First-principles data

Y3Co3Zn [Cmcm] by r2SCAN meta-GGA => orbital-resolved DOS at E_F for Y 4d (eV⁻¹ per Y atom) 0.56, orbital-resolved DOS at E_F for Co 3d (eV⁻¹ per Co atom) 0.44, orbital-resolved DOS at E_F for Zn 3d (eV⁻¹ per Zn atom) 0.011
Zr3Rh9Sn3Si2 [P-62m] by r2SCAN meta-GGA => ⟨ε_2^inter⟩ (800–2500 nm) 30